BaNbO2N (P4/mmm) / r2SCAN / mean Bader basin volume (Ba): 21.1 Å³ / mean Bader basin volume (Nb): 9.4 Å³ / mean Bader basin volume (O): 12.5 Å³ / mean Bader basin volume (N): 14.0 Å³
CoZnSn (Pnma) / r2SCAN / mean Bader basin volume (Co): 13.4 Å³ / mean Bader basin volume (Zn): 14.9 Å³ / mean Bader basin volume (Sn): 21.9 Å³
C13H20BNO2 (P-1, no. 2) / r²SCAN+rVV10 / mean Bader basin volume (C): 9.5 Å³ / mean Bader basin volume (H): 6.5 Å³ / mean Bader basin volume (B): 1.6 Å³ / mean Bader basin volume (O): 14.0 Å³ / mean Bader basin volume (N): 9.5 Å³
Sr2Ir3PtGe4 (P-4m2, no. 115) / r2SCAN / mean Bader basin volume (Sr): 16.9 Å³ / mean Bader basin volume (Ir): 23.6 Å³ / mean Bader basin volume (Pt): 22.1 Å³ / mean Bader basin volume (Ge): 15.6 Å³
MnFeZn (I4mm, no. 107) / r2SCAN / mean Bader basin volume (Mn): 12.8 Å³ / mean Bader basin volume (Fe): 13.2 Å³ / mean Bader basin volume (Zn): 13.9 Å³
KCuZrTe2S (Cmcm, no. 63) / r²SCAN+rVV10 / mean Bader basin volume (K): 20.5 Å³ / mean Bader basin volume (Cu): 13.8 Å³ / mean Bader basin volume (Zr): 14.2 Å³ / mean Bader basin volume (Te): 39.6 Å³ / mean Bader basin volume (S): 26.1 Å³
Ag3AlF6 (C2/m, no. 12) / r2SCAN / mean Bader basin volume (Ag): 17.6 Å³ / mean Bader basin volume (Al): 3.0 Å³ / mean Bader basin volume (F): 12.2 Å³
KTlGe2O6 (C2/c, no. 15) / r2SCAN / mean Bader basin volume (K): 17.3 Å³ / mean Bader basin volume (Tl): 15.4 Å³ / mean Bader basin volume (Ge): 7.9 Å³ / mean Bader basin volume (O): 15.2 Å³
Sc2Ga3Al (P63/mmc, no. 194) / r2SCAN / mean Bader basin volume (Sc): 12.7 Å³ / mean Bader basin volume (Ga): 21.4 Å³ / mean Bader basin volume (Al): 14.4 Å³
CuNi3O6 (Cmmm) / r²SCAN+U / mean Bader basin volume (Cu): 8.8 Å³ / mean Bader basin volume (Ni): 7.9 Å³ / mean Bader basin volume (O): 9.9 Å³
MgPd6Cu2 (P42/mnm) / r2SCAN / mean Bader basin volume (Mg): 5.1 Å³ / mean Bader basin volume (Pd): 16.6 Å³ / mean Bader basin volume (Cu): 12.0 Å³
La8P3OTe4 (R-3m, no. 166) / r²SCAN+rVV10 / mean Bader basin volume (La): 23.6 Å³ / mean Bader basin volume (P): 31.6 Å³ / mean Bader basin volume (O): 18.1 Å³ / mean Bader basin volume (Te): 40.8 Å³
La2BiAs3 (Imm2, no. 44) / r²SCAN+rVV10 / mean Bader basin volume (La): 22.9 Å³ / mean Bader basin volume (Bi): 28.0 Å³ / mean Bader basin volume (As): 33.4 Å³
RbPb2LaBr8 (P2/m, no. 10) / r²SCAN+rVV10 / mean Bader basin volume (Rb): 27.9 Å³ / mean Bader basin volume (Pb): 26.2 Å³ / mean Bader basin volume (La): 21.9 Å³ / mean Bader basin volume (Br): 42.7 Å³
Li2BaI4 (I-42d, no. 122) / r²SCAN+rVV10 / mean Bader basin volume (Li): 4.3 Å³ / mean Bader basin volume (Ba): 28.6 Å³ / mean Bader basin volume (I): 55.4 Å³
Ni5PtZn6 (Cmmm, no. 65) / r2SCAN / mean Bader basin volume (Ni): 12.1 Å³ / mean Bader basin volume (Pt): 18.3 Å³ / mean Bader basin volume (Zn): 11.0 Å³